First-principles data

H-covered bixbyite In₂O₃(111) (10.1 H/nm², initially bare), reaction 1/2 H2(g) → H(surface), surface unit cell of 1.78 nm² by rev-vdW-DF2//r²SCAN+rVV10 (remark: not checked against measurements; a rebuilt layer, which a real surface needn't reach; electrons probably enter the slab's conduction band, so it's sensitive to the cell and method) → mean differential reaction energy over the range from zero to this coverage -0.31 eV, coverage-averaged reaction energy, 6.8 nm⁻² → this coverage -0.43 eV
cubic diamond (C), Mg(C), charge +1, spin 3/2, about Td symmetry, nucleus: C with 4 C at 1.49 to 1.55 Å, 1.49 Å from the atom with the most spin, mean of 12 alike by PBEsol on HSE06 geometries → ¹³C Fermi contact term a -3.77 MHz, dipolar ¹³C hyperfine coupling constant T (A∥ = a_iso + 2T) 0.98 MHz, spin density integrated over the atom's Voronoi cell 0.018 electrons
gas-phase dissociative ionization e⁻ + BHEt → BH⁺ + C2H5 + 2 e⁻ by PBE0-D3(BJ)//ωB97X-D3(BJ) (remark: not checked against measurements) → thermochemical threshold Eth(0 K) 13.24 eV
dissociative (e,2e) ionization of gas-phase SbH₂(NH₂) to NH₂⁺ and neutral SbH₂ by ωB97M-V//ωB97X-D3(BJ) (remark: not checked against measurements) → thermochemical threshold Eth(0 K) 13.64 eV